Calculations on Sc2MnS3 (space group Immm) with PET-OMat-S (machine-learned potential) (remark: not the ground state) yield a modulus of rigidity (Hill average) of 39.48 GPa, a Hill-averaged Young's modulus of 105.3 GPa, a max. Γ phonon freq. (computed cell) of 313.7 cm⁻¹, a mixing energy relative to ScS and MnS in the Fm-3m structure of -12.28 meV per atom, a Poisson's ratio (Voigt–Reuss–Hill average) of 0.333 and a polycrystalline longitudinal sound velocity of 6.438 km s⁻¹. Calculations on the (001) surface of MnP-type PdSi (space group Pnma) (9.3 Å film) with WC yield a DOS near EF (about ±0.2 eV) of 0.459 states/eV per atom. Calculations on 2H-WSSe (space group P63mc) with PET-MAD-S 1.6+D3(BJ) (machine-learned potential) yield an average volume per atom of 19 Å3/atom. With PBE+SOC, we obtain for Sn3SiGe4 (space group P-43m) a DOS near EF (about ±0.4 eV) of 0.058 states/eV per atom.